Simulation summary

HSE06 hybrid DFT predicts that Fe on Ti's site in anatase TiO2 [I41/amd] (charge -2, spin 2, about D2d symmetry, nucleus: Ti with 6 O at 1.87 to 2.02 Å, 3.02 Å from the atom with the most spin, mean of 4 alike) (remark: hardly checked against measurements for such a metal) has an isotropic part of the ⁴⁷Ti hyperfine tensor of -0.38 MHz and a dipolar hyperfine constant T for ⁴⁷Ti (A∥ = a_iso + 2T) of -0.20 MHz.